Simulation summary

DD-PBE0 on HSE06 geometries run on monoclinic HfO2 (P21/c), Sr on Hf's site next to Ti on Hf's site, charge -1, spin 1/2, about C1 symmetry (remark: this charge is never the stable one) finished: net spin magnetization summed over all Hf sites = -0.02 electrons, net spin magnetization summed over all O sites = 1.03 electrons, net spin magnetization summed over all Sr sites = 0.01 electrons, net spin magnetization summed over all Ti sites = -0.02 electrons